Calculated properties

* gas-phase SH⁺ formation via e⁻ + SiH<sub>2</sub>(SH) → SiH<sub>2</sub> + SH⁺ + 2e⁻: CCSD(T)//ωB97X-D3(BJ) (remark: not checked against measurements) thermodynamic threshold (T = 0 K) 13.14 eV
* a vacancy of O at the 180° domain wall on (100) in polar orthorhombic (Pca21) HfO2, with the tetragonal pattern reversed and the polar layers in register, charge +2, defect at (0.25, 0.75, 0.25) of the non-polar parent's cell, 3-fold O site, one defect per 51 Å² of wall, wall moving with oxygen crossing the cation plane: r2SCAN+rVV10 (remark: not checked against measurements) energy barrier for moving the defect-free domain wall over the same wall area 0.097 eV